According to r2SCAN, with a core hole, zircon-type hafnium(IV) silicate (element: Hf) has an average Hf 4f7/2 core-electron binding energy (CEBE) in the core-hole approach of 14.70 eV and a range of Hf 4f7/2 core-level binding energies across sites of 0.00 eV.